{"formula": "RbLi2YCl6", "sg": "R-3", "case": "(11-20) surface, 6.5 Å film", "xc": "DFT-PBEsol", "surface energy γ [J/m^2]": 0.21}
{"formula": "Mg2IrZn2(001) slab", "sg": "C2/c", "case": "6.6 Å film", "xc": "BLYP", "remark": "doubtful: it includes the strain energy of another functional's geometry", "surface energy γ [J/m^2]": 1.02}
{"formula": "Cu2GeO3(010) slab", "sg": "Cc", "case": "5.3 Å film", "xc": "DFT-r2SCAN", "surface energy γ [J/m^2]": 0.79}
{"formula": "Li2PtF6", "sg": "P42/mnm", "case": "(100) surface, 7.0 Å film", "xc": "DFT-HSE06", "remark": "doubtful: it includes the strain energy of another functional's geometry", "surface energy γ [J/m^2]": 1.24}
{"formula": "Nb3Mo2Ru(010) slab", "sg": "Cmmm", "case": "13.5 Å film", "xc": "HISS", "remark": "doubtful: it includes the strain energy of another functional's geometry", "surface energy γ [J/m^2]": 3.03}
{"formula": "NiIn2(010) slab", "sg": "Fddd", "case": "7.0 Å film", "xc": "DFT (LDA)", "remark": "doubtful: it includes the strain energy of another functional's geometry", "surface energy γ [J/m^2]": 1.13}
{"formula": "Cu2ZnI4(101) slab", "sg": "I-42m", "case": "10.6 Å film", "xc": "DFT-HSE06", "surface energy γ [J/m^2]": 0.07}
{"formula": "GdZnSn2(101) slab", "sg": "P4/nmm", "case": "11.9 Å film", "xc": "DFT-PBEsol", "surface energy γ [J/m^2]": 1.00}
{"formula": "AuAgIn(001) slab", "sg": "P4/nmm", "case": "8.7 Å film", "xc": "DFT-HSE06", "remark": "doubtful: it includes the strain energy of another functional's geometry", "surface energy γ [J/m^2]": 0.84}
{"formula": "ordered Sr0.7Ca0.3(100) slab", "sg": "P-1", "case": "11.1 Å film", "xc": "HSE12s", "remark": "doubtful: it includes the strain energy of another functional's geometry", "surface energy γ [J/m^2]": 0.41}
{"formula": "Hf2Ta3", "sg": "C2/m", "case": "(001) surface, 8.7 Å film", "xc": "DFT-PBEsol", "surface energy γ [J/m^2]": 2.26}
{"formula": "Zr8CN2(001) slab", "sg": "C2/m", "case": "4.9 Å film", "xc": "vdW-DF2", "remark": "doubtful: it includes the strain energy of another functional's geometry", "surface energy γ [J/m^2]": 1.47}
{"formula": "Cr2Al(10-10) slab", "sg": "P-3m1", "case": "7.0 Å film", "xc": "DFT-r2SCAN", "surface energy γ [J/m^2]": 3.42}
{"formula": "AgCu7(110) slab", "sg": "P4/mmm", "case": "5.5 Å film", "xc": "EAM (force field)", "surface energy γ [J/m^2]": 1.24}
{"formula": "WAlO4(110) slab", "sg": "C2/m", "case": "9.7 Å film", "xc": "HSE03", "remark": "doubtful: it includes the strain energy of another functional's geometry", "surface energy γ [J/m^2]": 1.50}
{"formula": "Cr4SnS8(001) slab", "sg": "F-43m", "case": "10.0 Å film", "xc": "MACE-MPA-0 (machine-learned potential)", "surface energy γ [J/m^2]": 0.27}